Calculated properties

r2SCAN gives Gd3BiO3 (space group C2/m) an average phonon frequency of the Gd atoms of 121 cm^-1, an average phonon frequency of the Bi atoms of 80 cm^-1 and an average phonon frequency of the O atoms of 360 cm^-1. r2SCAN predicts that sodium metaantimonate (NaSbO₃) (space group Fd3̄m) (remark: without LO-TO splitting) has a top zone-centre optical mode of 822 cm^-1.